| crystal | system | functional | remark | restoring force on the departing fragment at 100.3 fs [eV/Å] | restoring force on the departing fragment at 121.3 fs [eV/Å] | restoring force on the departing fragment at 145.3 fs [eV/Å] | restoring force on the departing fragment at 173.8 fs [eV/Å] | restoring force on the departing fragment at 200.8 fs [eV/Å] | restoring force on the departing fragment at 229.3 fs [eV/Å] |
|---|---|---|---|---|---|---|---|---|---|
| (-111) surface of monoclinic HfO₂, hydroxylated with 2.3 terminal and 2.3 bridging OH groups per nm², after exchange of OH for F at 3.1 per nm² | recoil ejection of HfF from the surface, 22.49 eV recoil along the outward surface normal applied to HfF as a unit, bridging ligands included, 6 Hf-O and 1 F-Hf surface bonds, Hf 2.66 Å beneath the topmost atom, 1.31 nm² supercell, T = 0 K, single MD trajectory, fragment taken as the kicked atoms with any ligands carried along, less any that detached | r²SCAN molecular dynamics | may be off, as the trajectory didn't conserve energy well | 3.74 | 3.66 | 1.93 | -0.40 | 0.39 | 0.26 |